Simulation summary

At the LAK on r2SCAN geometries level, an O atom (bonded to 2 Ga and 2 Zn; 3.58 Å from the defect) at an O vacancy (charge 0; the missing O was bonded to 1 In, 2 Ga and 1 Zn; nearest metals In at 1.6 Å, Ga at 2.0 Å, Zn at 2.1 Å, Ga at 2.2 Å and Zn at 3.6 Å) in a-In–Ga–Zn–O with cation ratio In:Ga:Zn = 1:3:2 (remark: such values missed their lab check; a learned potential made the glass) shows a ¹⁷O quadrupolar coupling constant C_Q of 2.90 MHz.
At the LAK on r2SCAN geometries level, an O atom (bonded to 3 In; 2.97 Å from the defect) at an O vacancy holding one H (charge +1; as H on metal; the missing O was bonded to 1 In and 2 Ga; nearest metals Ga at 1.9 Å, Ga at 2.2 Å, In at 2.8 Å, In at 3.4 Å and In at 3.5 Å) in a-In–Ga–Zn–O with cation ratio In:Ga:Zn = 3:1:1 (remark: such values missed their lab check; a learned potential made the glass) shows a ¹⁷O quadrupolar coupling constant C_Q of 4.02 MHz.
According to r2SCAN with semicore states, an O atom (bonded to 1 Ga and 3 Zn at 1.84 to 2.10 Å) in amorphous Ga-Zn-O with Ga:Zn = 2:1 (undefected host, quenched structure no. 6) (remark: such values missed their lab check; a learned potential made the glass) has a ¹⁷O quadrupolar coupling constant C_Q of -2.65 MHz.
At the r2SCAN with semicore states level, an O atom (bonded to 1 Ga and 3 Zn at 1.89 to 2.11 Å) in amorphous In-Ga-Zn oxide (In:Ga:Zn = 2:3:1) (defect-free, quenched sample 6) (remark: such values missed their lab check; a learned potential made the glass) shows a ¹⁷O quadrupolar coupling constant C_Q of 2.67 MHz.